DFT results

Within ωB97M-V/SMD//B3LYP-D4, the aqueous cleavage of the Si-C bond of SiF3-CH=CH2 (a cluster model of a low-k film, as made or after a plasma) by OH⁻ (3 further explicit waters, etchant at 1 mol/L, associative path) (remark: this method missed its lab check; no saddle was found, so a constrained structure stands in for it) is found to have an electronic energy change from the isolated reactants to the first TS (silicon–oxygen bond formation and hydrogen transfer) of -21.8 kJ/mol.

aqueous-phase scission of the titanium–oxygen bond in Ti(OH)3-OTi(OH)3 (a molecular model for TiO2) by H2SO4 (3 further explicit waters, etchant at 1 mol/L, its parts already together, a path on which the metal first binds the new group) was studied in ωB97M-V/SMD//B3LYP-D4 (remark: this method missed its lab check; no saddle was found, so a constrained structure stands in for it; includes the metal's uptake of water; the metal may hold too few waters; forms with a further bridge, which can be much lower, were left out), where its electronic energy of the Ti–O bond-forming first transition state with respect to the separated reactants equals -124.3 kJ/mol.

Si-O bond breaking by acid hydrolysis (H3O⁺, aqueous) in the SiF3-OSiH3 cluster model of SiO2 (no further explicit waters, etchant at 1 mol/L, associative path) was studied in ωB97M-V/SMD//B3LYP-D4 (remark: this method missed its lab check; with so few waters the separated reactants lie too high, so the etchant seems too reactive), where its electronic energy change from the isolated reactants to the first TS (silicon–oxygen bond formation and hydrogen transfer) equals 69.2 kJ/mol, its electronic energy of INT (adduct) relative to infinitely separated reactants equals 21.4 kJ/mol, its electronic energy of TS2 (Si-O bond cleavage and H transfer) relative to the separated reactants equals 70.8 kJ/mol and its relative electronic energy of the product complex (separated reactants set to zero) equals 19.6 kJ/mol.

Within ωB97M-V/SMD//B3LYP-D4, the aqueous cleavage of the Si-Si bond of Si(SiH3)2F-SiH3 (a cluster model of silicon) by acid hydrolysis with H3O⁺ (3 further explicit waters, etchant at 1 mol/L, associative path) (remark: this method missed its lab check; no saddle was found, so a constrained structure stands in for it; probably too high, as the hydronium must stay beside the bond) is found to have an electronic energy of the Si–O bond-forming first transition state with respect to the separated reactants of 41.1 kJ/mol.